First-principles data

CuAgZnSiSe4 (I-4) was studied in MS2 (remark: doubtful: it includes the strain energy of another functional's geometry), where its formation enthalpy equals -0.29 eV per atom. Within r²SCAN+rVV10, W3Cr (Cmmm, No. 65) is found to have a formation enthalpy of 0.14 eV per atom. Heusler HfCo2Sn (Fm-3m) was studied in vdW-DF-cx, where its formation enthalpy equals -0.39 eV per atom. MgLu3N (Pm-3m, No. 221) was studied in DFT-r2SCAN, where its formation enthalpy equals -0.83 eV per atom. Within DFT-HSE06, Ba2ZrSnO6 (Fm-3m, No. 225) is found to have a formation enthalpy of -2.86 eV per atom. Within DFT-PBEsol, WIrRh2 (Cmcm, No. 63) is found to have a formation enthalpy of -0.33 eV per atom. Within r²SCAN+SOC, Sc2Zn3Al (Cm, No. 8) is found to have a formation enthalpy of -0.45 eV per atom. Zr2AgGa (P4/mmm) was studied in DFT-PBEsol, where its formation enthalpy equals -0.36 eV per atom.